## La2Mg3Al (space group R-3m)
r2SCAN meta-GGA results
Mg NQCC (absolute value): 3.00 MHz
position of the highest-frequency peak in the magnesium NQR spectrum: 0.808 MHz
Al-site Vzz: 2.09 ×10²¹ V/m²
asymmetry parameter of the electric field gradient at Al: 0.00
Al NQCC (absolute value): 7.42 MHz
position of the highest-frequency peak in the aluminum NQR spectrum: 2.23 MHz

## Cu₄Zr₃Ge₆ (space group I4/mmm)
r2SCAN meta-GGA results
occupation n_4p per Ge atom: 3.0
DOS-weighted average of E − EF over occupied Ge 4p states: -3.61 eV

## RhSc₃ (space group Immm)
r2SCAN meta-GGA results
cell volume per atom: 20.4 Å^3/atom

## Ni₂Yb₄C₅ (space group Pmm2)
r2SCAN meta-GGA results
D(EF): 1.57 per eV per atom

## PbTe (space group P63/mmc)
r2SCAN+rVV10 shifted to the HSE06 gap results
calculated optical absorption onset relative to Eg: 0.99 eV
direct absorption edge (α = 10 μm⁻¹): 1.88 eV
absorption coefficient at 589 nm from direct transitions: 62 per μm
ideal solar cell efficiency for a 0.5 μm thick absorber with direct absorption only: 6.2 %

## In₃Pt₁₂Ge (space group P4/mmm)
r2SCAN meta-GGA results
E_f: -0.39 eV/atom

## dicobalt germanide (Co₂Ge) (space group Pnma)
r2SCAN meta-GGA results
Co–Ge nearest-neighbor distance: 2.33 Å

## Cu2ZnO4 (space group I41/a)
r2SCAN meta-GGA results
first-order pressure coefficient of the electronic gap: -3.1 meV/GPa
calculated V(dE_g/dV): 0.45 eV
calculated direct-gap volume deformation potential aV: 0.33 eV
K: 147 GPa

## Re₄GdSi₂ (space group Pnnm)
r2SCAN meta-GGA results
E_f: -0.50 eV/atom

## Pd₃Ca₂Ge₂ (space group Pmma)
r2SCAN meta-GGA results
occupation n_4d per Pd atom: 9.4
DOS-weighted average of E − EF over occupied Pd 4d states: -3.35 eV
occupation n_4s per Ge atom: 1.6
DOS-weighted average of E − EF over occupied Ge 4s states: -8.71 eV
occupation n_4p per Ge atom: 3.3
DOS-weighted average of E − EF over occupied Ge 4p states: -2.76 eV

## In₂Cs₃Cl₇ (space group I4/mmm)
r2SCAN+rVV10 results
mean Bader charge on cesium atoms: 0.88 e
mean Bader charge on indium atoms: 1.26 e
mean Bader charge on chlorine atoms: -0.74 e

## Ni₂Mg (space group P6₃/mmc)
r2SCAN meta-GGA results
R(450 nm): 59 %
R(550 nm): 63 %
R(633 nm): 65 %
R(650 nm): 64 %

## In₅Hf₄Mg (space group P4/mmm)
r2SCAN meta-GGA results
E_f: -0.22 eV/atom

## MoFe₄Sr₅O₁₅ (space group C2/m)
r2SCAN+U results
hole eff. mass (4° from a): 0.47 m_e
effective hole mass parallel to b: 1.2 m_e
mh* (4° from c*): 3.1 m_e

## Cs₆H₄S (space group Cmcm)
r2SCAN+rVV10 results
ΔE(VB1–VB2): 0.00 eV

## SnLa₂CaO₆ (space group R3̄)
r2SCAN meta-GGA results
Sn–O nearest-neighbor distance: 2.07 Å
Ca–O nearest-neighbor distance: 2.30 Å
La–O nearest-neighbor distance: 2.36 Å